Simulation summary

Mn₂PBr (P3m1) by rev-vdW-DF2 → mean Fermi speed 1.750 10⁵ m/s, maximum site-projected spin moment 3.477 μ_B
RhAl (rhodium aluminide) (Pm3̄m), at the lattice parameters of RhIn by PBE (remark: doubtful) → mean Fermi speed 3.651 10⁵ m/s
ZrN (zirconium nitride) (Fm3̄m), at the lattice parameters of NbN by PBEsol (remark: doubtful) → mean Fermi speed 11.43 10⁵ m/s
GdScTe₂ (R3̄m), +0.8% uniaxial strain parallel to [11̄00] by PBEsol → mean Fermi speed 2.989 10⁵ m/s, maximum site-projected spin moment 6.674 μ_B, strain energy Es 0.174 meV atom⁻¹, uniaxial tensile stress (negative in compression) 0.324 GPa
HfTiN₂ (P6̄m2), sheared by +1.5% between the [112̄0] and [11̄00] axes by PBEsol (remark: doubtful) → mean Fermi speed 4.351 10⁵ m/s
Mg₂Bi (P6/mmm) by LDA → mean Fermi speed 8.804 10⁵ m/s
MoIrSi (F4̄3m) by r²SCAN (remark: doubtful) → mean Fermi speed 3.633 10⁵ m/s
CsCl-type ruthenium monosilicide (Pm3̄m), at the lattice parameters of RuAl by PBE (remark: doubtful) → mean Fermi speed 8.019 10⁵ m/s
HgTe (mercury telluride) (P6₃/mmc) by LDA → mean Fermi speed 3.707 10⁵ m/s
CeMg (Pm3̄m) by PBEsol → mean Fermi speed 0.920 10⁵ m/s
α-Ti (P63/mmc) by LDA (remark: doubtful) → mean Fermi speed 2.483 10⁵ m/s
InGaNSb (P3m1) by PBE+D4 (remark: doubtful) → mean Fermi speed 4.354 10⁵ m/s
L12 LaPb₃ (Pm3̄m), (001) biaxial strain, ε = +2% by PBEsol (remark: doubtful) → mean Fermi speed 5.274 10⁵ m/s, strain energy Es 4.331 meV atom⁻¹
LiPd2Cu (Fm-3m), on the lattice of LiPd2Ge by PW91+SOC → mean Fermi speed 2.792 10⁵ m/s
LiCu₂ (P6/mmm) by r²SCAN (remark: doubtful) → mean Fermi speed 9.556 10⁵ m/s
ZnPbS₂ (P4mm) by rev-vdW-DF2 → mean Fermi speed 4.831 10⁵ m/s